First-principles data

Zr3Ti3C2N4 (Pmm2, No. 25) / OFR2 / electronic density of states near the Fermi level (within about 0.4 eV) 0.341 states/eV per atom
Cd3HgS4 (R3m, No. 160) / mBJ / median ħω of optical transitions 6.851 eV
Mn2Fe5Pt (Imm2), on the lattice of Mn2Fe5Ni / PBEsol / electronic density of states near the Fermi level (within about 0.2 eV) 1.139 states/eV per atom
YNi3Si2 (P6/mmm) / HSE06 / calculated band gap 0.00 eV
In2Ga3As5 (Imm2, No. 44), under biaxial strain of +1% in the (001) plane / GFN1-xTB (tight binding) / energy relative to the unstrained structure 1.136 meV/atom / ⟨σ∥⟩ (tension positive) 0.734 GPa
Cs2PdHg2Cl8 (C2/m, No. 12) / r2SCAN+rVV10 / atomic volume 28.8 Å3/atom
Ca2TaN3 (C2/m, No. 12) / r2SCAN / hole effective mass (harmonic mean over directions) 0.548 mₑ
InNbO4 (P2/c), +1.5% uniaxial strain along [010], other dimensions held / evGW@r2SCAN / calculated band gap 5.30 eV
Cu8In3Sn (R3m, No. 160) / PBEsol / lowest zone-centre optic mode frequency (negative when imaginary) 53.96 cm^-1
HfTa2VS8 (P2/m) / r2SCAN+rVV10 / magnetic moment per atom 0.16 Bohr magnetons per atom
MnHg3Se4 (P-43m, No. 215), under biaxial strain of +0.5% in the (111) plane / HSE06 (remark: doubtful) / calculated band gap 0.23 eV
C2I4O2Pt2 (C2/c, No. 15), at p = 4 GPa / r2SCAN+D3(BJ) / CBM effective mass 0.98 mₑ
ScMnFe2C (P4/mmm) / PBEsol (remark: doubtful) / magnetic moment per atom 0.73 Bohr magnetons per atom
Mn2Al2Si (P-3m1, No. 164) / HSE06 (remark: doubtful) / atomic volume 15.8 Å3/atom
Cs2PdF3Br (Amm2, No. 38) / MS2 (remark: doubtful: it includes the strain energy of another functional's geometry) / formation energy from the elements -1.93 eV per atom
Na3Ba3Sb2Bi (P-62m), +3.6% shear strain between [11-20] and [0001] / HSE06 / calculated direct band gap 1.252 eV / hole effective mass (harmonic mean over directions) 0.271 mₑ / energy relative to the unstrained structure 3.383 meV/atom / shear stress component 0.836 GPa
PbCdSn2Te4 (I4/mmm, No. 139) / r2SCAN / atomic volume 31.8 Å3/atom
In2TiSe3 (P21/m) / rev-vdW-DF2 / atomic volume 24.8 Å3/atom
Cr2OSBr2 (Pmmn, No. 59) / r2SCAN+rVV10 / CBM effective mass 1.45 mₑ
Pt3PdNi4 (Pmm2, No. 25) / HSE06 / electronic density of states near the Fermi level (within about 0.2 eV) 0.414 states/eV per atom / electron spin polarization in an energy window around EF -43.16 % / largest local spin magnetic moment μ_spin 1.247 Bohr magnetons
B4NPAs2 (P-4m2, No. 115) / r2SCAN / cell parameter a 3.160 Å / c 8.905 Å / calculated density 4.446 g/cm^3 / average nearest-neighbor distance ⟨dNN⟩ 1.901 Å
delta2-molybdenum mononitride, [11-20]–[1-100] shear strain: +1.8% / MS2 / electronic density of states near the Fermi level (within about 0.2 eV) 0.463 states/eV per atom / mean Fermi velocity ⟨vF⟩ 7.000 10⁵ m/s
Rh3Ni5 (Cmmm, No. 65) / r2SCAN / electronic density of states near the Fermi level (within about 0.2 eV) 1.071 states/eV per atom / electron spin polarization in an energy window around EF -61.15 % / largest local spin magnetic moment μ_spin 0.938 Bohr magnetons
NaBaHfNbO6 (F-43m, No. 216) / SevenNet-l3i5+D3(BJ) (machine-learned potential) (remark: without LO-TO splitting) / top zone-centre optical mode 852 cm^-1
strontium iron niobate (C2/m, No. 12) / HISS (remark: not the ground state) / magnetic moment per atom 0.50 Bohr magnetons per atom
Bi4S2TeSeCl4 (Cm, No. 8) / LDA (remark: doubtful: it includes the strain energy of another functional's geometry) / formation energy from the elements -0.70 eV per atom
Zr3TiTa2Ge4 (Amm2, No. 38) / HSE06 / electronic density of states near the Fermi level (within about 0.2 eV) 0.316 states/eV per atom
Hf3Sn (Cmcm, No. 63) / PET-MAD-S 1.6 (machine-learned potential) / K0 108 GPa
C5H8Cl8Ta2O5 (P21/c, No. 14) / rVV10 / Hill shear modulus 5.54 GPa / VRH Young's modulus 14.53 GPa / VRH Poisson's ratio 0.311
FeZn6 (Fm-3m, No. 225) / MACE-MPA-0 (machine-learned potential) / polycrystalline P-wave velocity 4.475 km/s / aggregate shear-wave velocity VS 2.357 km/s / Debye characteristic temperature from elastic data 318.6 K
Rh2Co (C2/m, No. 12) / PBEsol (remark: doubtful) / magnetic moment per atom 0.81 Bohr magnetons per atom
Cr3Co (Pm-3n), +1.6% uniaxial strain along [001], other dimensions held / HSEsol / electronic density of states near the Fermi level (within about 0.2 eV) 0.399 states/eV per atom / electron spin polarization in an energy window around EF 43.99 % / largest local spin magnetic moment μ_spin 1.927 Bohr magnetons